MACE-MPA-0 (machine-learned potential) run on NbWMo₂Se₈ (space group Pmm2, orthorhombic), neutral vacant Mo site (site 1 of 2), 24-atom simulation cell, with respect to the elemental phases (remark: doubtful: it includes the strain energy of another functional's geometry) finished: energy of formation = 3.85 eV